Simulation summary

Crystal  System  Functional  Remark  Stable charge across the gap of Si [e]
a Si dangling bond (backed by two Si and one O) with B in place of the Si near the interface of HfSiO4 on Si(001)  0.6 Å into the Si from interface 2, the lower (001) face of Si against HfSiO4  HISS  one site in one model; shallow levels aren't counted  0.00
regular Si-Si bond with added 2 F near the interface of Si₄O₅N₂ on Si(001)  0.1 Å into the amorphous Si4O5N2 from interface 2  TASK  one site in one model; shallow levels aren't counted  0.00
B_Si in the vicinity of the Si₃N₄/Si(001) interface  9.3 Å into the Si from interface 1  HSE  one site in one model; shallow levels aren't counted  -1
substitutional S at the N dangling-bond site (two Si back-bonds) close to the interface of Si₂N₂O and Si(001)  0.4 Å into the amorphous Si2N2O from interface 1  r²SCAN  one site in one model; shallow levels aren't counted  0.00
P on Si's site near the interface of HfO2 on Si(001)  3.1 Å into the Si from interface 1, the upper (001) face of Si against HfO2  HISS  one site in one model; shallow levels aren't counted  1
In on Si's site with added H near the SiO₂/Si(001) interface, model 3  3.4 Å into the Si from interface 1  r²SCAN  one site in one model; shallow levels aren't counted  0.00